Computed values

Hg2 Se1 Te3 Zn2 [P-4m2, #115], chlorine-for-tellurium substitution (next to 2 Hg and 2 Zn), 1 in 12 by vdW-DF3-opt1 -> computed highest occupied to lowest unoccupied eigenvalue gap 0.000 eV
Al2 Cu3 In1 Se6 [C2, #5] by r²SCAN+D3(BJ) -> enthalpy of formation -0.55 eV atom⁻¹
Pd3 Ti2 [Cmcm, #63] by r2SCAN -> D(E) averaged from about 0.4 eV below to about 0.4 eV above EF 0.788 states/eV per atom
S10 Ti2 Zr3 [P-1, #2], phosphorus-for-sulfur substitution (site 3 of 5), 1 in 20 by HSE06+D3(BJ) (remark: doubtful: it includes the strain energy of another functional's geometry) -> substitutional energy 3.09 eV
AcLaS4 [Cm], (010) surface, 12.9 Å film by PBEsol -> ionization potential 4.57 eV
TaV3Cr2Co2 [I4mm] by r2SCAN (remark: doubtful) -> D_calc 8.973 g/cm^3, average nearest-neighbour interatomic distance 2.527 Å, cell length a 4.194 Å, unit-cell edge length c 11.69 Å, mean bond length at the Ta site for 14-fold coordination 2.745 Å, mean bond length at the V site for 14-fold coordination 2.719 Å
Au1 Ga1 Ni2 [P4/mmm, #123], germanium-for-gallium substitution, 1 in 8 by PBEsol (remark: doubtful: the average over energy may be far from the value at the Fermi level itself, and can even change the other way) -> D(E) averaged from about 0.4 eV below to about 0.4 eV above EF 0.452 states/eV per atom
Ba1 Bi2 Mn2 [I4/mmm, #139], selenium-for-bismuth substitution, 1 in 10 by r²SCAN+rVV10 (remark: not the ground state) -> D(E) averaged from about 0.4 eV below to about 0.4 eV above EF 0.481 states/eV per atom, spin polarisation near the Fermi level -43.12 %, total spin moment per cell 46.86 Bohr magnetons, maximum atom-resolved spin moment 4.521 Bohr magnetons
(11-20)-oriented Li2 N2 U1 surface [P-3m1, #164], 6.9 Å film by r2SCAN -> magnetic moment 0.40 μ_B/atom
Ga6AlP3As4 [Cm], Ti substituting for Ga (site 3 of 6), 1 in 18 by r2SCAN (remark: doubtful: the run may have ended in a false, metastable or unconverged electronic or spin state) -> computed largest gap near EF 0.568 eV, computed highest occupied to lowest unoccupied eigenvalue gap 0.000 eV
Ag4 Ga3 La2 Zn1 [P-4m2, #115], neutral missing lanthanum atom, 30-atom cell by HISS -> D(E) averaged from about 0.4 eV below to about 0.4 eV above EF 0.487 states/eV per atom
(0 0 1)-oriented Mg1 Sb1 Zr1 surface [P4/nmm, #129], 14.7 Å film by HSE06 -> computed bandgap 0.00 eV
Ag1 Br4 Hg1 Li1 [I-4, #82] by LDA -> enthalpy of formation -0.95 eV atom⁻¹
Fe11 Ge5 [Pm-3m, #221], neutral iron-on-germanium antisite (site 2 of 3), 32-atom cell, Ge-rich by PET-OMat-S (machine-learned potential) -> formation energy 0.67 eV
Al4 Ge2 Ni1 Sc2 [I4/mmm, #139] by PBEsol -> cell volume per atom 16.6 Å³/atom
Cs2PuO2Cl4 (cesium plutonyl chloride) [C2/m, #12], nitrogen-for-oxygen substitution, 12.5% N by HLE17 (remark: doubtful: the cells may be in different spin or electronic states, so their differences needn't come from the stated change) -> computed largest gap near EF 0.699 eV, computed highest occupied to lowest unoccupied eigenvalue gap 0.699 eV
Hg1 Na1 O4 P1 [Cmcm, #63], fluorine-for-oxygen substitution (site 2 of 2), 1 in 16 by PBEsol -> substitutional energy 0.03 eV
F2 H1 Tl1, slab cut parallel to the (100) plane, about 9 Å thick (on the ordered crystal's own axes), with Cl for the outermost F by PBEsol -> computed direct band gap 2.866 eV
Pt2 S3 Se5 Ti2 [Pm, #6], neutral missing platinum atom (site 2 of 2), 24-atom cell, from the pure elements by MACE-MPA-0 (machine-learned potential) (remark: doubtful: it includes the strain energy of another functional's geometry) -> formation energy 3.25 eV
Li2 Mg1 O4 Ru1 [P2/m, #10], neutral magnesium-on-lithium antisite (site 1 of 2), 32-atom cell by HSE06 -> computed highest occupied to lowest unoccupied eigenvalue gap 0.860 eV, total spin moment per cell 7 Bohr magnetons, maximum atom-resolved spin moment 1.304 Bohr magnetons
Ba3 Cu2 O14 Si4 Sr1 [Cm, #8] by PBEsol (remark: doubtful) -> average electron effective mass 1.45 m_e
Fe2P2O7 (ferrous pyrophosphate) [P21/c, #14], (0 1 0) slab, 14.7 Å film by r2SCAN -> ionization potential 4.22 eV
Al1 Ga1 P1 Sb1 [Pm, #6] by SevenNet-0 (machine-learned potential) -> cell volume per atom 24.8 Å³/atom
Ca4 Mg1 [P-421c, #114] by PBEsol -> lowest optical-branch frequency at the BZ center (negative for an imaginary mode) 38.01 1/cm